According to HSE06-D3(BJ)//r2SCAN+rVV10 with a ωB97M-V cluster correction, the etch step (*Si)2(*SiCl)SiCl + CF3(g) → (*Si)2SiCl(CF3) + *SiCl• (CF3• breaking the Si-Si dimer bond) on Si(100)-(2×1), with one Cl on each dimer atom (1.18 nm² cell) (remark: not checked against measurements) has an adsorption energy before reaction (negative if bound) of -0.14 eV and a reaction energy (from the separated reactants to the product) of -0.36 eV.